Computed values

DFT-PBEsol gives a substitutional Ta impurity at the Sc site in L12 Al3Sc (remark: not checked against measurements) an isotropic principal value of the elastic dipole (positive if it expands the crystal) of -3.9 eV. RPBE predicts that a substitutional Mg impurity at the Ta site in rocksalt TaC [Fm-3m] (remark: not checked against measurements) has an isotropic principal value of the elastic dipole (positive if it expands the crystal) of -0.2 eV. DFT-HSE06 predicts that Li at an interstitial site in cubic InP [F-43m] (in the lowest-lying minimum on its diffusion path) (remark: the same calculation in r2SCAN missed its lab check) has an isotropic principal value of the elastic dipole (positive if it expands the crystal) (charge +1, Fermi level at the valence band top) of 3.5 eV. DD-r2SCAN predicts that Cl on O's site in MgO [Fm-3m] (in its lowest form at each charge) (remark: not checked against measurements) has an isotropic principal value of the elastic dipole (positive if it expands the crystal) (charge +1, Fermi level at the valence band top) of 15.4 eV. DFT-r2SCAN predicts that a substitutional N atom in diamond-cubic Ge [Fd-3m] (minimum-energy configuration at every charge state) has an isotropic principal value of the elastic dipole (positive if it expands the crystal) (charge +1, Fermi level at the valence band top) of -10.5 eV. DFT-PBEsol gives Ag on Al's site in B2 NiAl [Pm-3m] (remark: not checked against measurements) an isotropic principal value of the elastic dipole (positive if it expands the crystal) of 4.1 eV. DFT-PBEsol gives O at an interstitial site in sphalerite (ZnS) (in the lowest-lying minimum on its diffusion path) (remark: not checked against measurements) an isotropic principal value of the elastic dipole (positive if it expands the crystal) (charge -2, Fermi level at the valence band top) of 4.7 eV. DFT-PBEsol predicts that a substitutional Zn atom in fcc Al (remark: this method missed its lab check) has an isotropic principal value of the elastic dipole (positive if it expands the crystal) of -0.9 eV. DFT-r2SCAN gives Li at an interstitial site in c-BN (in the lowest-lying minimum on its diffusion path) (remark: not checked against measurements) an isotropic principal value of the elastic dipole (positive if it expands the crystal) (charge +1, Fermi level at the valence band top) of 14.4 eV. RPBE gives In on Ru's site in B2 RuAl [Pm-3m] (remark: not checked against measurements) an isotropic principal value of the elastic dipole (positive if it expands the crystal) of 10.4 eV. DFT-PBEsol predicts that a substitutional P atom in bcc Fe [Im-3m] (remark: the same calculation in RPBE missed its lab check) has an isotropic principal value of the elastic dipole (positive if it expands the crystal) of -1.6 eV. RPBE gives P on Co's site in fluorite-type CoSi2 [Fm-3m] (remark: not checked against measurements) an isotropic principal value of the elastic dipole (positive if it expands the crystal) of 7.3 eV. RPBE predicts that interstitial B in Ag [Fm-3m] (in the lowest form on its migration path) (remark: a doubtful electronic state; the same calculation in PBEsol missed its lab check) has an isotropic principal value of the elastic dipole (positive if it expands the crystal) of 5.4 eV. DFT-PBEsol predicts that a substitutional Cr atom in body-centered cubic Mo (remark: this method missed its lab check) has an isotropic principal value of the elastic dipole (positive if it expands the crystal) of -6.5 eV. DFT-PBEsol predicts that a substitutional vanadium atom in Co [Fm-3m] (remark: the same calculation in RPBE missed its lab check) has an isotropic principal value of the elastic dipole (positive if it expands the crystal) of 0.5 eV. DFT-HSE06 gives an As antisite on the B site in zincblende BAs (minimum-energy configuration at every charge state) (remark: not checked against measurements) an isotropic principal value of the elastic dipole (positive if it expands the crystal) (charge +1, Fermi level at the valence band top) of 16.0 eV. DFT-r2SCAN gives Au on Ta's site in Ta [Im-3m] (remark: the same calculation in PBEsol missed its lab check) an isotropic principal value of the elastic dipole (positive if it expands the crystal) of -2.4 eV. DFT-r2SCAN predicts that a substitutional Mo atom in body-centered cubic W (remark: the same calculation in PBEsol missed its lab check) has an isotropic principal value of the elastic dipole (positive if it expands the crystal) of -0.5 eV. DFT-PBEsol predicts that a substitutional Hf atom in fcc Ni (remark: the same calculation in RPBE missed its lab check) has an isotropic principal value of the elastic dipole (positive if it expands the crystal) of 12.4 eV. DFT-r2SCAN predicts that interstitial Ca in diamond cubic Si [Fd-3m] (in the lowest form on its migration path) (remark: this method missed its lab check) has an isotropic principal value of the elastic dipole (positive if it expands the crystal) (charge +2, Fermi level at the valence band top) of 14.9 eV. DD-r2SCAN gives a vacancy of Si in 3C-SiC [F-43m] (in its lowest form at each charge) (remark: not checked against measurements) an isotropic principal value of the elastic dipole (positive if it expands the crystal) (charge -1, Fermi level at the valence band top) of 3.7 eV. DFT-r2SCAN gives B on N's site in rock-salt ZrN [Fm-3m] (remark: not checked against measurements) an isotropic principal value of the elastic dipole (positive if it expands the crystal) of 8.0 eV. DFT-PBEsol gives Zr on Ti's site in rock-salt TiN [Fm-3m] (remark: not checked against measurements) an isotropic principal value of the elastic dipole (positive if it expands the crystal) of 10.6 eV. RPBE predicts that a substitutional Sb atom in bcc Nb (remark: the same calculation in PBEsol missed its lab check) has an isotropic principal value of the elastic dipole (positive if it expands the crystal) of 2.6 eV.